compound  case  functional  remark  result
the reaction CHNH* → HCN* + H* on Si-terminated TaSi2(10-12)  -  harmonic transition-state theory on rev-vdW-DF2  this method missed its lab check on barriers; the surface itself rearranges  log10 of the forward rate constant in s⁻¹ at 200 °C 3.6; log10 of the forward rate constant in s⁻¹ at 300 °C 5.3; log10 of the forward rate constant in s⁻¹ at 400 °C 6.5; log10 of the backward rate constant in site⁻¹ s⁻¹ at 300 °C and unit coverages 3.7
clean (0001) facet of Ru  reaction Hf(MeCp)2Me(OMe) → C14H19HfO* + H* (by C-H scission; Hf(MeCp)2Me(OMe) = methoxo(methyl)bis(methylcyclopentadienyl)hafnium) at a full inhibitor layer of 3-hexyne (bound by hexyne → C6H9* + ½ H2; 3.2 per nm²), cell footprint 1.57 nm², gas pressure set to 10 Pa  transition-state theory on rev-vdW-DF2//r²SCAN+rVV10  not checked against measurements; a product has no bond to the surface, and might desorb; with estimated vibrations  log kb (base 10, backward reaction, s⁻¹) at 250 °C 4.4
interstitial Ag in amorphous Ti₃₈B₂₅N₃₇  starting positions at the largest voids, after relaxation, mean over sites  DFT-r2SCAN  a learned potential made the glass  electrons lost by Ag at its resting site (Bader analysis) -0.07 e; Ag Bader volume at the local minimum 17.5 Å³; Ag magmom, relaxed site 0.0 μB; first-neighbour distance of the Ag atom at its local energy minimum 2.24 Å
vacant O site in amorphous In–Zn oxide (In:Zn = 2:1)  N = 168 atoms, sample 1  HSE06 + transition-state theory with r²SCAN prefactors  a learned potential made the glass; not checked against measurements  log10 of the defect diffusivity in cm²/s, charge +2, 100 °C -11.8; log10 of the defect diffusivity in cm²/s, charge +2, 200 °C -9.3; log10 of the defect diffusivity in cm²/s, charge +2, 300 °C -7.8; log10 of the defect diffusivity in cm²/s, charge +2, 400 °C -6.8
OH* → H* + O* on O-precovered Rh(211) (7.5 O atoms/nm²)  supercell area of 1.07 nm²  harmonic transition-state theory on RPBE//rev-vdW-DF2  -  log10 of the forward rate constant in s⁻¹ at 200 °C 1.9; log10 of the forward rate constant in s⁻¹ at 300 °C 3.8; log10 of the forward rate constant in s⁻¹ at 400 °C 5.3; log10 of the backward rate constant in site⁻¹ s⁻¹ at 300 °C and unit coverages 11.2
amorphous In-Ga-Zn oxide (In:Ga:Zn = 1:2:1)  Ga atom (bonded to 4 O at 1.82 to 1.89 Å), defect-free, quenched sample 3  LAK on r²SCAN geometries  such values missed their lab check; a learned potential made the glass  ⁷¹Ga QCC (C_Q) 36.2 MHz
unimolecular gas-phase decomposition of TaCl₃(NH₂) to TaCl₃ + NH₂  -  PBE0-D3(BJ)//ωB97X-D3(BJ)  not checked against measurements; a ground state's spin is unsure  bond strength (BDE, 0 K) 4.08 eV
gas-phase oxidative addition of HCl to CuI to form CuHClI  -  ωB97M-V//ωB97X-D3(BJ)  -  Eckart tunneling enhancement factor at 100 °C for the highest TS of the reaction on the triplet surface 1; Eckart tunneling enhancement factor at 200 °C for the highest TS of the reaction on the triplet surface 1; Eckart tunneling enhancement factor at 300 °C for the highest TS of the reaction on the triplet surface 1; Eckart tunneling enhancement factor at 400 °C for the highest TS of the reaction on the triplet surface 1
a-InGaZnO (In:Ga:Zn = 4:2:3)  O atom (bonded to 3 In; to 3 In and 1 Zn without the defect; 2.64 Å from the defect) at an O vacancy holding one H (charge +1; as H on metal; the missing O was bonded to 1 In, 1 Ga and 2 Zn; nearest metals Ga at 1.7 Å, Zn at 2.1 Å, In at 2.5 Å, Zn at 2.8 Å and Zn at 3.5 Å)  HSE06 on r²SCAN geometries  such values missed their lab check; a learned potential made the glass  nuclear quadrupole coupling constant C_Q of ¹⁷O 4.97 MHz
amorphous SiO2 with 4.1 OH per nm²  reaction O-H* + Si(nPr)Cl3 → O-Si(nPr)Cl2* + HCl (Si(nPr)Cl3 = trichloro(propyl)silane), 1.45 nm² cell, gas at 10 Pa  transition-state theory on r²SCAN+rVV10  this method missed its lab check on sticking probabilities; one patch of a glass that a learned potential made; the slab has a lower form  common logarithm of the net per-site reaction rate in s⁻¹ at 150 °C, competition from other reactions ignored -8.7; common logarithm of the net per-site reaction rate in s⁻¹ at 250 °C, competition from other reactions ignored -7.5; common logarithm of the net per-site reaction rate in s⁻¹ at 350 °C, competition from other reactions ignored -6.6; common logarithm of the net per-site reaction rate in s⁻¹ at 450 °C, competition from other reactions ignored -6.0
CH₂CH adsorbed on NiAl(110) exposing both Al and Ni atoms  -  r²SCAN+rVV10//rev-vdW-DF2  the same calculation in rev-vdW-DF2 missed its lab check  reaction energy of formation from gaseous CH₄ and gaseous H₂ 2.47 eV
acid hydrolysis of the Ga–As bond in the GaAs cluster model GaCl₂(H₂O)-AsH₂ by aqueous H₃O⁺  reactants plus 3 explicit H2O, etchant conc. 1 M, hydrolysis route  ωB97M-V/SMD//B3LYP-D4  this method missed its lab check; includes the metal's uptake of water; the metal may hold too few waters  electronic complexation energy (reactant complex minus separated reactants) -46.3 kJ/mol; electronic energy of the first transition state relative to the separated reactants (H transfer) 7.8 kJ/mol; electronic energy of the intermediate relative to the separated reactants (with the bond whole and no new group other than water on the metal) -30.2 kJ/mol; electronic energy change from the isolated reactants to transition state 2 (Ga-As bond dissociation) -25.3 kJ/mol; Eel(product complex) − Eel(separated reactants) -35.7 kJ/mol
La-doped wurtzite Al₀.₇₅Sc₀.₂₅N with La on 8.33% of cation sites  film orientation (0001), +2% biaxial strain, Al₃₂Sc₁₂La₄N₄₈ simulation cell, one quasi-random structure  DFT-PBEsol  the same calculation in r2SCAN+rVV10 missed its lab check  piezoelectric coupling coefficient kt^2 25.0 %
transition state for gas-phase abstraction from MoOCl₃ by atomic hydrogen to give MoOCl₂ and HCl  on the S = 1 surface  ωB97X-D3(BJ)  -  absolute value of the imaginary frequency 1170 cm-1; Hirshfeld partial charge summed over the first reactant's atoms -0.03 e; net spin population (α − β) on the first reactant moiety 1.35
the reaction AlH(N(CH3)3)* → AlH* + N(CH3)3* on Al/Sc-terminated Al3Sc(111)  -  RPBE//rev-vdW-DF2  -  barrier height from the adsorbed reactant to the transition state 0.40 eV
adsorbed Cu monomer on Si(100)-(2×1) with one H at each end of every surface dimer  -  DFT-PBEsol  the same calculation in r2SCAN+rVV10 missed its lab check on barriers; the adatom is metastable, as it's lower once it enters or rearranges the surface; it may sink or react before it hops; it has partly or wholly broken a bond of the surface  activation energy for adatom hopping in the second easiest direction 0.499 eV